Computed values

acetylacetone (enol) adsorbed on chlorinated α-Al2O3(0001), with 5.1 terminal Cl and 5.1 bridging OH per nm², associative (non-dissociative) adsorption at 0.73 nm⁻² by r²SCAN+rVV10 → shortest bond from adsorbate O to surface Al 1.91 Å, shortest hydrogen bond (O-H···O, from the surface's H to the acceptor) 1.85 Å, largest change in C-O bond length on adsorption 0.043 Å, largest change in O-H bond length on adsorption -0.039 Å, largest change in C-C bond length on adsorption -0.029 Å
Ru(acac)3 on the Al-covered Ru(10-15) surface (Al coverage 5.9 nm⁻²), 1.69 nm² cell, acac: acetylacetonate by rev-vdW-DF2 → shortest bond from adsorbate O to surface Al 1.80 Å, shortest bond from adsorbate C to surface Ru 2.17 Å, shortest bond from adsorbate H to surface Ru 1.92 Å, Ru-C bond length within the adsorbate 2.16 Å, longest C-C bond length within the adsorbate 1.53 Å, longest Ru-O bond length within the adsorbate 2.11 Å